Calculated properties

substitutional Rh at the Ru site 4.3 Å below the Al-terminated RuAl(100) surface | rev-vdW-DF2 | height of Rh relative to the top atomic plane of the clean surface -4.30 Å | deviation of the rhodium atom from the regular lattice position 0.00 Å | nearest-neighbor Rh–Al distance 2.59 Å | nearest-neighbor Rh–Ru distance 2.98 Å | QTAIM charge of Rh -1.87 e | maximum host-atom displacement Δr_max 0.02 Å